Simulation summary

Task: estimate the r2SCAN meta-GGA result for tetragonal ReRuAl (P4mm).
Answer: R(58.4 nm) from TDDFT 28.8 %, R(30.4 nm) from TDDFT 0.52 %, TDDFT absorption depth at 58.4 nm 5.9 nm and TDDFT absorption depth at 30.4 nm 29.9 nm

Task: estimate the r2SCAN meta-GGA result for zinc blende CoN.
Answer: R(58.4 nm) from TDDFT 18.2 %, R(30.4 nm) from TDDFT 1.69 %, TDDFT absorption depth at 58.4 nm 5.9 nm and TDDFT absorption depth at 30.4 nm 16.3 nm